Calculated properties

crystal  system  theory  remark  ΔBE(Ga 2p3/2) vs. the substrate peak [eV]  Ga 2p3/2 BE shift from the substrate line (initial-state part only) [eV]  final-state contribution to the Ga 2p3/2 core-level shift relative to the substrate peak [eV]
bare β-Ga2O3 (010) surface  surface Ga atom (bonded to 3 O, and to Cl of the adsorbate; 0.1 Å below the adsorbate-free surface's top heavy atom; one of 2 alike) beside reacted MoO2Cl2 (split into ClMoO2 (on Ga and O) and Cl (on Ga)), coverage 0.73 per nm²  r²SCAN ΔSCF on r²SCAN+rVV10 geometries  its lab check passed, but had no case like this; the surface is metastable, as it has a lower form; other products may be lower  0.65  0.74  -0.09